formula; space group; case; method; remark; A_iso(³¹P) [MHz]; ³¹P anisotropic hyperfine coupling constant b (A∥ = a + 2b) [MHz]
zinc-blende GaP; F-43m; vacancy of Ga next to a vacancy of P, charge +1, spin 1/2, about Cs symmetry, nucleus: P with 3 Ga at 2.31 to 2.34 Å, 3.6 Å from the atom with the most spin, mean of 2 alike; DD-PBE0 on HSE06 geometries; the isotropic part lacks core polarization; 123; 20.5
ZB InP; -; V_In center, charge -1, spin 1, about C2v symmetry, nucleus: P with 3 In at 2.56 Å, with the most spin, mean of 2 alike; hybrid DFT (HSE06); "a lower, rearranged state exists; the ground state is unsure; the isotropic part lacks core polarization"; 148; 117